Computed values

Sn3GeO8 [Immm], neutral Sn vacancy (site 2 of 2), 24-atom cell / DFT-LDA / cell spin magnetic moment: 3.926 Bohr magnetons / largest atomic spin magnetic moment: 0.534 Bohr magnetons
rhombohedral MgNiO2 [R-3m, No. 166], neutral nickel vacancy (V(Ni)), 28-atom supercell / revPBE+U / cell spin magnetic moment: 10 Bohr magnetons / largest atomic spin magnetic moment: 1.726 Bohr magnetons